First-principles data

Y at the Σ5 (001) twist GB in fcc Cu, one solute per 0.64 nm² of GB, occupying the most loosely packed Cu site | r²SCAN (remark: this method missed its lab check) | E_seg vs. substitutional solute in bulk Cu (E_seg < 0: segregation favored): -1.32 eV